Calculated properties

* CuIn2Te4 (I-4), +1% biaxial strain in the (100) plane: MACE-MPA-0 (machine-learned potential) volume 34.0 Å³ per atom
* ordered In₀.₅Sc₀.₅N (P3m1, trigonal): LDA volume 14.2 Å³ per atom
* ordered Ga₀.₅Al₀.₅P (P4̄m2, tetragonal): r²SCAN+D3(BJ) volume 20.3 Å³ per atom
* CoV₂ (Fm3̄m, cubic): r2SCAN lowest optical phonon at the zone centre (negative if imaginary) 215.9 cm⁻¹
* LiCdPO₄ (I4̄, tetragonal), (110) biaxial strain, ε_∥ = +1.6%, ε_⊥ = 0: MACE-MPA-0 (machine-learned potential) energy relative to the unstrained cell 2.579 meV/atom, mean in-plane stress, positive in tension 1.800 GPa
* ordered Zr₀.₅Ti₀.₅N (C2/m, monoclinic), uniaxially strained by -4.5% along [001]: r2SCAN longest distance from Ti to its first shell of neighbours 2.238 Å, mean transverse strain 1.234 %
* low quartz (SiO₂), -3% biaxial strain parallel to (0001): Tersoff (force field) energy relative to the unstrained cell 8.286 meV/atom, mean in-plane stress, positive in tension -3.233 GPa
* ordered In₀.₅Ga₀.₅N (Cm, monoclinic): PBEsol shortest distance from Ga to its first shell of neighbours 1.923 Å, longest distance from Ga to its first shell of neighbours 2.008 Å
* LuGa₂AlO₆ (R3, rhombohedral): MACE-MPA-0 (machine-learned potential) bulk modulus 178 GPa
* Ba₂GaTaO₆ (P4/mmm, tetragonal): LDA hole mass (harmonic mean over directions) 1.427 m_e
* ordered In₀.₇₅Ga₀.₂₅N (P4̄3m, cubic), +3.6% biaxial strain parallel to (110): GFN1-xTB (tight binding) energy relative to the unstrained cell 17.83 meV/atom, mean in-plane stress, positive in tension 4.782 GPa
* BaSrZr2O6 (P4/mmm): LDA computed smallest direct gap 3.404 eV
* MgZnO2 (R-3m), -3% uniaxial strain along [0001]: PBEsol static dielectric constant 15.1
* ZrWMo2Se2Te6 (Pm), at 8 GPa: rev-vdW-DF2 density of states within about 0.4 eV of the Fermi level 0.425 states/eV per atom
* SrHF (F-43m), on the lattice of BaHF: PBEsol mean distance to the nearest neighbour 2.680 Å, mean distance from the Sr site to its 8 nearest neighbours 2.680 Å
* PbSrZr2O6 (P4/mmm): MACE-MPA-0 (machine-learned potential) volume 14.8 Å³ per atom
* MgInAlO₄ (R3m, rhombohedral), +0.8% biaxial strain parallel to (0001): MACE-MPA-0 (machine-learned potential) volume 11.7 Å³ per atom
* K₂SeBr₆ (Fm3̄m, cubic): HSE06@PBE computed band gap 2.43 eV
* LuNi₂Si₂ (I4/mmm, tetragonal), -1% biaxial strain parallel to (001): PET-MAD-S 1.6 (machine-learned potential) (remark: without LO-TO splitting) highest zone-center phonon frequency 397 cm⁻¹
* Sr2ZrTiO6 (Amm2): rigid-ion Morse (force field) (remark: doubtful) elastic constant C44 90.31 GPa, Poisson's ratio (Hill average) 0.257, longitudinal speed of sound in a polycrystal 7.784 km/s, transverse speed of sound in a polycrystal 4.454 km/s, elastic Debye temperature 621.6 K
* MoP (P-6m2): revPBE (remark: doubtful: it includes the strain energy of another functional's geometry) formation energy -0.63 eV per atom
* hexagonal-diamond Ge (P6₃/mmc, hexagonal): SCAN computed band gap 0.00 eV
* C14 Be₂Cr: PBE (remark: doubtful) density of states within about 0.4 eV of the Fermi level 0.378 states/eV per atom
* PdIrSi₂ (P2₁/m, monoclinic): MACE-MPA-0 (machine-learned potential) bulk modulus 165 GPa